* CH2NC(CH3)NC* on the Ni-terminated δ-Ni2Si(100) surface (axes b < a < c): rev-vdW-DF2 closest C(ads)–Ni(surf) contact 1.77 Å, closest N(ads)–Ni(surf) contact 1.96 Å, longest C-N bond length in the adsorbate 1.42 Å, C-C bond length of the adsorbed species 1.50 Å
* CH3NHCHC adsorbed on Ni(111): rev-vdW-DF2 closest C(ads)–Ni(surf) contact 1.84 Å, closest N(ads)–Ni(surf) contact 2.05 Å, C-C bond length of the adsorbed species 1.40 Å, C–H bond length in the adsorbate 1.10 Å, longest C-N bond length in the adsorbate 1.48 Å, N–H bond length in the adsorbate 1.03 Å
* CH2N on Al/Ni-terminated NiAl(110): rev-vdW-DF2 closest C(ads)–Ni(surf) contact 2.09 Å, closest N(ads)–Al(surf) contact 1.94 Å, closest N(ads)–Ni(surf) contact 1.98 Å, C–H bond length in the adsorbate 1.10 Å, C–N bond length in the adsorbate 1.36 Å